Simulation summary

compound & space group & system & functional & remark & result \\
\hline
Ba2Rh3IrGe4 & P-4m2 & (100) surface, ending in BaRhIrGe2 over BaRh2Ge2 & DFT (r2SCAN) & - & work function 3.81 eV \\
4H-SiC & P63mc & Ta on C's site, site 2a at 0 0 0.19, in the growth that favours it most & r2SCAN with HSE06 band edges & - & formation energy with Fermi level at valence band top (charge +2) 6.88 eV; formation energy with Fermi level at valence band top (charge +1) 7.83 eV; formation energy with Fermi level at valence band top (charge 0) 10.19 eV; formation energy with Fermi level at valence band top (charge -1) 13.29 eV \\
Y3Al5O12 & - & Li migration by the interstitial mechanism, garnet, charge +1 & hybrid DFT (HSE06) & this method missed its lab check & migration barrier (in all three dimensions) 0.26 eV \\
SrZn$_2$(AsO$_4$)$_2$ & P2$_1$/c, #14 & Li at the Sr position (Li$_{\mathrm{Sr}}$) & r2SCAN with HSE06 band edges & - & emission width at 300 K (electron capture at charge 0) 0.70 eV \\
Ga$_4$Sb$_3$As (210) surface & P$\bar{4}$3m, #215 & terminated by Ga over 2 Sb and, on the other side, terminated by Ga over SbAs & r2SCAN+rVV10 & - & mean surface energy 0.88 J/m²; mean tensile surface stress averaged over directions 2.0 N/m \\
yttrium gallium garnet (Y$_3$Ga$_5$O$_{12}$) & - & neutral O vacancy defect (Vac$_{\mathrm{O}}$), O-rich & DFT (r2SCAN) & - & defect formation energy 5.02 eV \\
Cd2SeS & P3m1 & Se on S's site, in the growth that favours it most & r2SCAN+rVV10 with HSE06 band edges & - & formation energy with Fermi level in mid gap 0.01 eV \\
baddeleyite (zirconium oxide) & - & Al–Ge defect pair (Al$_{\mathrm{Zr}}$–Ge$_{\mathrm{Zr}}$) & hybrid DFT (HSE06) & - & binding energy (positive if they attract) (Al_Zr(0) + Ge_Zr(0) → Al_Zr–Ge_Zr(0)) 0.42 eV; binding energy (positive if they attract) (Al_Zr(-1) + Ge_Zr(0) → Al_Zr–Ge_Zr(-1)) 0.29 eV; binding energy (positive if they attract) (Al_Zr(-1) + Ge_Zr(-2) → Al_Zr–Ge_Zr(-3)) 0.05 eV \\
CaTi2O5 & Pbam & Ni on Ti's site, site 4h at 0.12 0.64 0.5 & hybrid DFT (HSE06) & further charges may be stable & transition level above valence band (-2/-3) 4.18 eV; transition level below conduction band (-2/-3) 0.12 eV \\
CaTi$_2$O$_4$ & Cmcm, #63 & neutral O vacancy defect (Vac$_{\mathrm{O}}$), site 4a at 0 0 0, O-rich & r2SCAN+U & - & change of net moment 0.0 μB \\
Sr$_2$Al$_2$O$_5$ & Ima2, #46 & Mg at the Al position (Mg$_{\mathrm{Al}}$), site 4a at 0 0 0.5 & r2SCAN with HSE06 band edges & further charges may be stable; Its formation energy is below zero at every Fermi level, so either the crystal takes up this defect in bulk, or a competing phase that would limit it isn't listed & transition level above valence band (0/-1) 1.16 eV; transition level below conduction band (0/-1) 3.41 eV \\
h-boron nitride & P6$_3$/mmc, #194 & Li at the B position (Li$_{\mathrm{B}}$) & hybrid DFT (HSE06) & - & transition level above valence band (0/-1) 2.53 eV; transition level below conduction band (0/-1) 2.99 eV; transition level above valence band (-1/-2) 3.50 eV; transition level below conduction band (-1/-2) 2.02 eV \\